Computed values

Be3CdSe4 (space group I-42m, #121), carriers: holes by PBEsol, with HSE06's band energies => hole mobility from full matrix elements, along the best axis 190 cm²/(V s), hole mobility in the basal plane, where the crystal is tetragonal, trigonal or hexagonal 190 cm²/(V s), hole mobility along c, where the crystal is tetragonal, trigonal or hexagonal 130 cm²/(V s), weighted hole mobility, the mobility times the density-of-states mass to the power 3/2 52 cm²/(V s), momentum relaxation time of holes 53 fs, size of the Seebeck coefficient with 10¹⁸ holes per cm³, by that model 360 μV/K
AlGa4InN6 (space group Pmm2, #25), carriers: holes by PBEsol, with HSE06's band energies => hole mobility from full matrix elements, along the best axis 200 cm²/(V s), weighted hole mobility, the mobility times the density-of-states mass to the power 3/2 190 cm²/(V s), momentum relaxation time of holes 36 fs, size of the Seebeck coefficient with 10¹⁸ holes per cm³, by that model 490 μV/K, acoustic phonons' share of the holes' resistance, to the nearest 5% 5 %, holes' density-of-states mass on HSE06's bands 1.73 mₑ
BN (space group F-43m), carriers: holes by PBEsol, with HSE06's band energies => hole mobility from full matrix elements, along the best axis 370 cm²/(V s), weighted hole mobility, the mobility times the density-of-states mass to the power 3/2 890 cm²/(V s), momentum relaxation time of holes 160 fs, size of the Seebeck coefficient with 10¹⁸ holes per cm³, by that model 560 μV/K, acoustic phonons' share of the holes' resistance, to the nearest 5% 75 %, holes' density-of-states mass on HSE06's bands 1.79 mₑ
AuLuSi (space group F-43m, #216), carriers: holes by PBEsol, with HSE06's band energies => hole mobility from full matrix elements, along the best axis 1200 cm²/(V s), weighted hole mobility, the mobility times the density-of-states mass to the power 3/2 410 cm²/(V s), momentum relaxation time of holes 210 fs, size of the Seebeck coefficient with 10¹⁸ holes per cm³, by that model 370 μV/K, acoustic phonons' share of the holes' resistance, to the nearest 5% 45 %, holes' density-of-states mass on HSE06's bands 0.49 mₑ